| crystal | case | functional | remark | result |
|---|---|---|---|---|
| organosilicate glass (SiCOH) with CH3/Si = 1 (Si₂₂C₂₂O₃₃H₆₆ model) | reaction Si-O + HF → Si-F + H-O of one molecule with one Si-O bond, single typical site: bond length 1.62 Å, Si under attack with 3 O and 1 C neighbors, departing O with 2 Si neighbors and a bond angle of 150° | r²SCAN on r²SCAN+rVV10 geometries | barely checked against measurements; the glass is a bond-switching model; probably about 0.2 eV too low, to judge by coupled cluster on molecules | saddle-point energy (isolated molecule + pristine glass taken as zero) 0.97 eV; transition-state energy above the molecule's lowest state beside the bond 1.37 eV |
| amorphous Si3N4 with 4.3 NH2 and 4.3 NH per nm² | reaction [C5H9O2]* + MoO2Cl2 → Cl* + [C5H9O2]MoO2Cl at a full inhibitor layer of pivalic acid (bound by tBuCOOH + NH2* → C5H9O2* + NH3; 3.4 per nm²), less one molecule per cell,, 1.16 nm² cell | HSE06-D3(BJ)//r²SCAN+rVV10 | not checked against measurements; from a constrained structure, not a true saddle; its edge-sharing tetrahedra may be unusually reactive; one patch of a glass that a learned potential made; the slab has a lower form | apparent activation energy relative to the separated reactants 0.30 eV; barrier height measured from the adsorbed state 1.46 eV |
| bare Mo(110) | reaction GaMe3 → C3H8Ga* + H* (by C-H scission; GaMe3 = trimethylgallium), 1.12 nm² cell | RPBE//r²SCAN+rVV10 | r2SCAN+rVV10 missed its lab check on barriers | apparent activation energy relative to the separated reactants 0.26 eV |
| a-Al₂O₃ slab with 7.2 surface OH per nm² | reaction O-H* + MoO2Cl2 → O-MoO2Cl* + HCl at a full inhibitor layer of iodoethane (bound by EtI + H* → C2H5* + HI; 4.5 per nm²), less one molecule per cell,, cell footprint 1.11 nm² | r²SCAN+rVV10 | not checked against measurements; one patch of a glass that a learned potential made; the slab has a lower form | apparent activation energy relative to the separated reactants -0.43 eV; barrier height measured from the adsorbed state 0.75 eV; E(adsorbed products) − E(separated reactants) -0.80 eV; overall energy change of reaction from isolated reactants to isolated products -0.46 eV |
| hydrogenated silicon-rich silicon nitride (SRN, a-SiN:H, H atomic fraction 13%) represented by Si₅₂N₅₆H₁₆ | reaction Si-N + HF → Si-F + H-N of one molecule with one Si-N bond, single representative site, d(Si–N) = 1.75 Å, attacked Si coordination: 1 H + 3 N, leaving N coordination: 3 Si, ∠Si–N–Si = 108° and 125° to the breaking bond | r²SCAN on r²SCAN+rVV10 geometries | barely checked against measurements; the glass is a bond-switching model; probably about 0.2 eV too low, to judge by coupled cluster on molecules; the attacked bond doesn't fully break | saddle-point energy (isolated molecule + pristine glass taken as zero) 0.80 eV; transition-state energy above the molecule's lowest state beside the bond 1.16 eV |
| pristine Cu(111) | reaction HfCp(NMe2)3 → C11H22HfN3* + H* (by C-H scission; HfCp(NMe2)3 = (cyclopentadienyl)tris(dimethylamido)hafnium) at a full inhibitor layer of butyl(dimethylamino)dimethylsilane (bound by SiMe2(nBu)(NMe2) → SiC8H20N* + ½ H2; 1.3 per nm²), less one molecule per cell,, cell footprint 1.48 nm² | optB88-vdW//r²SCAN+rVV10 | not checked against measurements | apparent activation energy relative to the separated reactants -0.64 eV; barrier height measured from the adsorbed state 0.77 eV; E_TS(inhibited) − E_TS(uninhibited), each at its best site -0.10 eV; E(adsorbed products) − E(separated reactants) -0.78 eV |
| a-SiO₂ slab with 4.1 surface OH per nm² | reaction [C2H3O2]* + AlMe3 → Me* + [C2H3O2]AlMe2 (AlMe3 = trimethylaluminium) at a full inhibitor layer of acetic acid (bound by AcOH + OH* → C2H3O2* + H2O; 3.4 per nm²), cell footprint 1.45 nm² | HSE06-D3(BJ)//r²SCAN+rVV10 | not checked against measurements; from a constrained structure, not a true saddle; one patch of a glass that a learned potential made; the slab has a lower form | apparent activation energy relative to the separated reactants 0.01 eV; barrier height measured from the adsorbed state 1.19 eV |
| pristine W(110) | reaction AlEt3 → C6H14Al* + H* (by C-H scission; AlEt3 = triethylaluminium), cell footprint 1.13 nm² | r²SCAN+rVV10 | this method missed its lab check on barriers; a lower path may exist | apparent activation energy relative to the separated reactants -2.38 eV |
| pristine Ru(0001) | reaction Hf(OiPr)4 → C12H27HfO4* + H* (by C-H scission; Hf(OiPr)4 = tetraisopropoxohafnium) at a full inhibitor layer of aniline (bound by aniline → C6H6N* + ½ H2; 1.9 per nm²), less one molecule per cell,, cell footprint 1.57 nm² | r²SCAN+rVV10 | not checked against measurements | apparent activation energy relative to the separated reactants -1.88 eV; barrier height measured from the adsorbed state 0.91 eV; E_TS(inhibited) − E_TS(uninhibited), each at its best site 0.92 eV; E(adsorbed products) − E(separated reactants) -2.59 eV |
| bare TiN(100) surface | reaction [C4H7O]* + Mo(NtBu)2(NMe2)2 → NMe2* + [C4H7O]Mo(NtBu)2(NMe2)* (Mo(NtBu)2(NMe2)2 = bis(tert-butylimido)bis(dimethylamido)molybdenum) at a full inhibitor layer of butanal (bound by butanal → C4H7O* + ½ H2; 5.6 per nm²), cell footprint 1.78 nm² | optB88-vdW//r²SCAN+rVV10 | not checked against measurements; from a constrained structure, not a true saddle | apparent activation energy relative to the separated reactants 5.12 eV |
| bare amorphous HfO2 | reaction MoO2Cl2 → MoO2Cl* + Cl* at a full inhibitor layer of butanethiol (bound by BuSH → C4H9S* + H*; 0.8 per nm²), 1.19 nm² cell | rev-vdW-DF2//r²SCAN+rVV10 | not checked against measurements; an unconfirmed saddle; one patch of a glass that a learned potential made | apparent activation energy relative to the separated reactants -1.10 eV; barrier height measured from the adsorbed state 0.99 eV |
| a-TiO₂ slab with 4.1 surface OH per nm² | reaction O-H* + Ru(tmm)(CO)3 → O-Ru(CO)3(tmm·H)* (Ru(tmm)(CO)3 = tricarbonyl(trimethylenemethane)ruthenium) at a full inhibitor layer of pyridine (bound by pyridine + H* → C5H6N*; 1.4 per nm²), less one molecule per cell,, cell footprint 1.46 nm² | ωB97M-V//r²SCAN+rVV10 | not checked against measurements; one patch of a glass that a learned potential made | apparent activation energy relative to the separated reactants 0.45 eV; barrier height measured from the adsorbed state 1.14 eV; E(adsorbed products) − E(separated reactants) -0.99 eV |
| Cu2O(100) with 5.6 bridging OH per nm² (a model of copper's native oxide) | reaction O-H* + RuO4 → O-RuO3(OH)*, 1.43 nm² cell | rev-vdW-DF2//r²SCAN+rVV10 | r2SCAN+rVV10 missed its lab check on barriers; a lower path may exist; a structure isn't fully relaxed; its electronic state is in doubt; the path was followed in a higher electronic state | apparent activation energy relative to the separated reactants -0.56 eV |
| bare cubic TaN(100), distorted | reaction HfI4 → HfI3* + I*, cell footprint 1.54 nm² | RPBE//r²SCAN+rVV10 | r2SCAN+rVV10 missed its lab check on barriers; a structure isn't fully relaxed; its electronic state is in doubt; the ideal slab's distortion is peculiar to this cell | apparent activation energy relative to the separated reactants -1.01 eV |
| hydrogenated amorphous silicon carbon nitride (SiCN:H) with 39 at.% H (model composition Si₃₆N₂₂C₂₈H₅₄) | reaction Si-C + HF → Si-F + H-C of one molecule with one Si-C bond, single site chosen for a low-energy transition state: bond length 1.92 Å, Si under attack with 2 N and 2 C neighbors, departing C with 1 H and 3 Si neighbors and angles to the bond of 93°, 102° and 146° | r²SCAN+rVV10 | barely checked against measurements; the glass is a bond-switching model; probably about 0.2 eV too low, to judge by coupled cluster on molecules | saddle-point energy (isolated molecule + pristine glass taken as zero) 0.18 eV; transition-state energy above the molecule's lowest state beside the bond 0.56 eV |
| hydrogenated amorphous silicon, with 10% H (modelled as H12Si108) | reaction Si-Si + H2 → Si-H + H-Si of one molecule with one Si-Si bond, at one 2.44 Å bond picked as typical, with the attacked Si bonded to 4 Si, and the leaving Si to 4 Si at angles of 99°, 107° and 132° to the bond | r²SCAN on r²SCAN+rVV10 geometries | barely checked against measurements; a learned potential made the glass; other bonds change too; some cells of the glass have a lower form; probably about 0.2 eV too low, to judge by coupled cluster on molecules; the highest of 4 saddles | saddle-point energy (isolated molecule + pristine glass taken as zero) 2.46 eV |
| amorphous SiOₓ with x = 1.5 (modelled as Si44O66) | reaction Si-O + H2O → Si-OH + H-O of one molecule with one Si-O bond, at one 1.63 Å bond picked for a low product, with the attacked Si bonded to 4 O, and the leaving O to 2 Si at an angle of 153° to the bond | r²SCAN on r²SCAN+rVV10 geometries | barely checked against measurements; the glass is a bond-switching model; probably about 0.2 eV too low, to judge by coupled cluster on molecules | saddle-point energy (isolated molecule + pristine glass taken as zero) 1.06 eV; transition-state energy above the molecule's lowest state beside the bond 1.51 eV |
| wurtzite-type CoO(0001) surface with a bridging OH coverage of 5.7 nm⁻² (model of the native oxide of Co) | reaction O-H* + MoO2Cl2 → O-MoO2Cl* + HCl at a full inhibitor layer of acetic acid (bound by AcOH + OH* → C2H3O2* + H2O; 5.7 per nm²), less one molecule per cell,, cell footprint 1.40 nm² | optB88-vdW//r²SCAN+rVV10 | not checked against measurements; a higher saddle may lie on the way; this method nearly closes the oxide's gap | apparent activation energy relative to the separated reactants -1.10 eV; barrier height measured from the adsorbed state 0.77 eV; E_TS(inhibited) − E_TS(uninhibited), each at its best site 0.33 eV |
| non-crystalline InGaZnO₄ | reaction Ga-O + H2 → Ga-H + H-O of one molecule with one Ga-O bond, single site chosen for a low-energy product: bond length 1.84 Å, Ga under attack bound to 4 O, departing O bound to 2 Ga and 1 Zn with angles of 89° and 96° to that bond | rev-vdW-DF2 on r²SCAN+rVV10 geometries | barely checked against measurements; a learned potential made the glass; probably about 0.2 eV too low, to judge by coupled cluster on molecules; the search is unsure in glasses with a metal; reducing the cations instead may be far more favourable; leaves out any barrier to the bond's final parting | saddle-point energy (isolated molecule + pristine glass taken as zero) 1.59 eV; transition-state energy above the molecule's lowest state beside the bond 0.55 eV |
| amorphous Ta2O5 with 4.7 OH per nm² | reaction O-H* + MoF6 → O-MoF5* + HF, 1.27 nm² cell | r²SCAN+rVV10 | this method missed its lab check on barriers; a lower path may exist; a proton moves first, over the path's highest saddle; one patch of a glass that a learned potential made; other bonds change too; the slab has a lower form | transition-state energy (relative to the separated reactants, after a proton's move) -1.53 eV |
| clean Si(001)-2×1 | reaction NH3(g) → NH2* + H* (dissociative adsorption; NH2 goes to the Si atom and H to the Ge atom) at neighbouring atoms of two dimers in one row (bare Si and bare Ge), 2.36 nm² cell | HSE06-D3(BJ)//r²SCAN+rVV10 | r2SCAN+rVV10 missed its lab check on barriers; a state with two lone dangling bonds may have a lower, spin-polarized form | TS energy vs. separated reactants -0.40 eV; reverse barrier 1.21 eV |
| AlN(0001) with 0.75 ML NH₂ + 0.25 ML NH₃ on the surface Al atoms | reaction N-H* + butanal → N-(butanal·H)*, cell footprint 1.00 nm² | r²SCAN+rVV10 | this method missed its lab check on barriers; the polar slab has an unscreened field | apparent activation energy relative to the separated reactants 0.15 eV |